Simulation summary

| Formula | Symmetry | System | Method | Remark | Result |
|---|---|---|---|---|---|
| reaction NiCp2* → Ni(cyclo[CCHCHCHCH])(Cp)* + H* on Ni/Si-terminated NiSi(111) precovered with 7.8 Ni per nm² | - | simulation cell of 1.54 nm² in the surface plane | rev-vdW-DF2 | this method missed its lab check on clean surfaces' barriers; the barrier may be far too high, as the path may not begin at the reactant's lowest pose | apparent activation energy relative to the gas-phase reactant -2.02 eV |
| Re(0001) clean surface | - | reaction N2H4 → NH2* + NH2* (dissociative adsorption), 1.05 nm² slab cell | transition-state theory on rev-vdW-DF2//r2SCAN+rVV10 | r2SCAN+rVV10 missed its lab check on barriers | log k (base 10, s⁻¹) referenced to the adsorbed state, T = 100 °C 10.0; log k (base 10, s⁻¹) referenced to the adsorbed state, T = 200 °C 10.6; log k (base 10, s⁻¹) referenced to the adsorbed state, T = 300 °C 11.1; log k (base 10, s⁻¹) referenced to the adsorbed state, T = 400 °C 11.4 |
| a-HfO2 with 6.7 OH per nm², modified by swapping OH for Br at 6.7 per nm² | - | recoil ejection of HfBr2 from the surface, simulated at 0 K in a 1.19 nm² cell, one trajectory: HfBr2 (2 Hf-O and 1 Hf-Br bonds to the surface, Hf 2.07 Å below the highest atom) kicked as a whole along the outward normal with 11.31 eV, the departing fragment being the kicked atoms plus any ligands held on them, less any that have broken away | r2SCAN molecular dynamics | may be off, as the trajectory didn't conserve energy well; a learned potential made the glass | restoring force acting on the outgoing fragment, t = 191.23 fs 1.09 eV/Å; restoring force acting on the outgoing fragment, t = 227.13 fs 2.97 eV/Å; restoring force acting on the outgoing fragment, t = 262.97 fs 4.18 eV/Å; restoring force acting on the outgoing fragment, t = 307.73 fs 3.22 eV/Å; restoring force acting on the outgoing fragment, t = 363.93 fs 0.65 eV/Å |
| amorphous oxide with a metal composition of In:Ga:Zn = 1:3:2 | - | Ga atom (bonded to 4 O; 3.24 Å from the defect) at an O vacancy with one H 2.1 Å away (charge -1; as H on metal; the missing O was bonded to 1 In, 1 Ga and 1 Zn; the metals nearest to the vacant site are Zn at 1.5 Å, Ga at 1.6 Å, In at 2.4 Å, Ga at 3.1 Å and Zn at 3.3 Å) | DFT-r2SCAN | such values missed their lab check; a learned potential made the glass; the structure isn't a minimum in HSE06; metals trap two of the electrons, and in HSE06 such forms are almost never as stable as charge +1 | nuclear quadrupole coupling constant C_Q of ⁷¹Ga -19.8 MHz; η (EFG) 0.71 |
| α-cristobalite SiO2(101) with 4.9 single silanols per nm² | - | reaction O-Cu(hfac)* + H2O → O-Cu(OH)* + Hhfac (co-reactant's ligand exchange; following O-H* + Cu(hfac)2 → O-Cu(hfac)* + Hhfac; the grafted Cu is bonded to one O of the surface), 1.63 nm² cell | RPBE//r2SCAN+rVV10 | not checked against measurements | adsorption energy of the reactant before it reacts (negative values mean binding) -0.43 eV; reaction energy ΔE, separated reactants → separated products 0.44 eV; ΔE_rxn from the separated reactants to the adsorbed products, prior to desorption 0.84 eV; E_des (product) -0.40 eV |
| wurtzite aluminum nitride | - | Va_{N}–Be_{Al}, charge +1, spin 1/2, about Cs symmetry, nucleus: Al with 4 N at 1.88 to 1.91 Å, 3.0 Å from the atom with the most spin, mean of 2 alike | DFT-HSE06 | the isotropic part lacks core polarization | ²⁷Al Fermi contact coupling A_iso 10.1 MHz; ²⁷Al dipolar hyperfine coupling b (A_∥ = a_iso + 2b) 0.84 MHz |
| cubic nickel monoaluminide | Pm-3m, no. 221 | randomly placed B atoms on Al sites, 6% of Al sites, equivalent to 2.8 per 100 total lattice sites, no thermal vibrations, isotropic average | r2SCAN + Kubo-Greenwood on PBEsol geometries | many defects may have changed form on relaxing | residual electrical resistivity 15.1 μΩ·cm; specific residual resistivity of the defects ρ_0/c 5.3 μΩ cm per % of sites |
| monoclinic ZrO2 (P21/c) with uncompensated O vacancies on 1.56% of O sites | - | coherent with the polar phase's (001) plane at 0% biaxial strain, in its own energetically preferred orientation, Zr32O63 simulation cell | HSE06 on r2SCAN+rVV10 geometries | not checked against measurements | energy of the highest filled state with respect to the polar Pca2_1 film's, with the anions as the alignment reference -0.06 eV; ΔE_C relative to the polar Pca21 film (aligned at the anions) -0.20 eV |